Compound, Symmetry, Case, Theory, Remark, Result, experiment
MoSe2Te2W, P-6m2, "neutral Li interstitial, 24-atom simulation cell", HSE, -, highest spin moment of any atom 0.195 Bohr magnetons, -
InAlN2, Pmn21, -, DFT-LDA, -, atomic volume 12.5 Å3/atom, -
AlAs3In3P, P3m1, -, GGA-PBEsol, -, calculated maximum gap around the Fermi energy 0.224 eV; calculated occupied-unoccupied gap 0.224 eV, -
ordered HgSe0.5Te0.5, Pmc2_1, -, Stillinger-Weber (force field), -, atomic volume 30.8 Å3/atom, -
ordered Ge0.375Si0.625, Amm2, "neutral Ge vacancy (next to 1 Ge and 3 Si), Ge-rich case, periodic cell with 32 atoms", GGA-PBEsol, doubtful, E_f 3.09 eV, -
AgNi, P-6m2, -, EAM (force field), -, atomic volume 14.5 Å3/atom, -
germanium, -, "(001) surface plane, H-terminated 8.6 Å slab", GGA-PBE, -, E_vac − E_CBM 3.79 eV, -
ordered Mg0.5Zn0.5O, P-6m2, -, GGA-PBEsol, -, lattice parameter a 3.472 Å; cell parameter along the c axis 4.281 Å, -
LaCuOSe, P4/nmm, "(100) surface, 8.1 Å film", GGA-PBE, -, ionization potential 3.62 eV, -
InLi2O4Sc, I-4m2, "(100) surface plane, 4.2 Å thick layer", HSE, -, calculated smallest valence-to-conduction band gap at the same k-point 4.104 eV, -
gallium selenide, -, "neutral Ga vacancy in a sheet, in-plane strain εxx = εyy = +2%, 36 atoms per cell", GGA-PBEsol, -, separation of the outermost nuclei along the surface normal 4.754 Å; mean radial displacement of the defect's first coordination shell (positive outward) -0.619 Å; maximum host-atom displacement Δr_max 1.187 Å, -
BaCaCl2F2, Imma, -, GGA-PBE, doubtful: the cell and its end members may not have kept one structure, "energy of mixing ΔE_mix (reference states: CaFCl and BaFCl, both in space group P4/nmm) 33.26 meV per atom", -
LaNi2Si2, I4/mmm, -, GGA-PBE, doubtful: it includes the strain energy of another functional's geometry, formation enthalpy -0.74 eV/atom, -
ordered MoAs0.5P0.5, Pmn2_1, "(100) surface plane, 4.9 Å thick layer", WC, -, work function 4.44 eV, -
1T-hafnium disulfide, P-3m1, -, r²SCAN+D3(BJ), -, lattice parameter a 3.620 Å; cell parameter along the c axis 5.864 Å; density ρ 6.054 g/cm³; average nearest-neighbour interatomic distance 2.534 Å; average layer-to-layer distance 5.864 Å, "a = 3.625, c = 5.846 Å (CdI2 type), density = 6.03 g/cm³"
Se4SnZr, P2/m, "two-dimensional crystal, layer count 1", optB88-vdW, -, formation enthalpy -0.71 eV/atom, -